DFT results

r2SCAN predicts that the recoil ejection of SiF from the surface of initially bare Si(100), with buckled dimers (p(2×2)), then modified (added F: 1.7 per nm²) (kick along the outward normal to the group SiF as a whole, which has 3 Si-Si bonds to the surface and whose Si lies 1.51 Å below the highest atom, 1.18 nm² cell at 0 K) (remark: this method missed its lab check on differences between elements' cohesive energies) has an E_removal (neutral SiF to infinite separation, unrelaxed) of 6.03 eV.